Computed values

| Compound | System | Theory | Remark | C_Q (e²qQ/h) of ⁶⁷Zn [MHz] | EFG tensor asymmetry |
|---|---|---|---|---|---|
| amorphous InGaZnO4 generated with a cooling rate of 270 K/ps | Zn atom (bonded to 4 O; to 5 O without the defect; 3.49 Å from the defect) at interstitial H (charge -1; as a hydroxyl; nearest metals Ga at 2.4 Å, In at 2.6 Å, In at 2.6 Å, Zn at 3.0 Å and Ga at 3.2 Å) | r²SCAN | such values missed their lab check; a learned potential made the glass; it may ionize in a larger cell; metals trap two of the electrons, and in HSE06 such forms are almost never as stable as charge +1; includes a lasting rearrangement of the glass | 35.0 | 0.36 |